Formula; System; Method; Remark; Energy of the substitutional B above the most stable state of B there [eV]; Energy of the interstitial B above the most stable state of B there [eV]
diffusion of B along the Cu(111)–TaN(0001) coincidence boundary, with Ta-terminated WC-type TaN; 4:3 heterointerface supercell, azimuthal angle 30°, misfit strain of -0.6% and -0.6% accommodated in TaN; GGA-PBEsol; "the same calculation in r2SCAN missed its lab check; an idealized interface"; 0.20; 0.00